We ran r²SCAN on RbK2Nb3O9 in P3m1 and found that its ΔE_mix vs. R3m KNbO3 and R3m RbNbO3 is 2.344 meV atom⁻¹.